DFT results

1. ordered SrBr0.5ClI0.5 (P-6m2): LDA (remark: doubtful: the cell and its end members may not have kept one structure) excess enthalpy over a mechanical mixture of P-6m2 Sr2Br3I and P-6m2 Sr2Cl3I -2.531 meV per atom